DFT results

[r²SCAN] Pt (space group Fm-3m), (311) cleavage, cut between atomic planes 1.19 Å apart (remark: a lower, probably false magnetic state was set aside): traction (at a rigid opening of 0.15 Å) = 15.6 GPa, traction (at a rigid opening of 0.3 Å) = 23.7 GPa, traction (at a rigid opening of 0.45 Å) = 26.8 GPa, traction (at a rigid opening of 0.55 Å) = 27.3 GPa, traction (at a rigid opening of 0.6 Å) = 27.2 GPa, traction (at a rigid opening of 0.8 Å) = 25.4 GPa